DFT results

Task: estimate the PBE0-D3(BJ)//ωB97X-D3(BJ) result for the gas-phase dissociative ionization e⁻ + Ti(iPr)(OMe)3 → Ti(OMe)3 + iPr⁺ + 2 e⁻ (remark: not checked against measurements).
Answer: thermochemical threshold E_th(0 K) 9.37 eV

Q: What does r2SCAN-D4//ωB97X-D3(BJ) give for the gas-phase dissociative electron attachment e⁻ + ZnCl(NEtMe) → ZnCl⁻ + NEtMe (remark: not checked against measurements)?
A: The thermochemical threshold E_th(0 K) is 0.65 eV.